With r2SCAN+rVV10, we obtain for the reaction Ga-O + H2 → Ga-H + H-O of one molecule with one Ga-O bond in amorphous Ga2O3 (at one 1.87 Å bond picked as typical, with the attacked Ga bonded to 4 O, and the leaving O to 3 Ga at angles of 111° and 121° to the bond, before the molecule comes) (remark: a learned potential made the glass) a q_Bader(attacked Ga) of 1.91 e and a Bader charge on the leaving O atom of -1.29 e.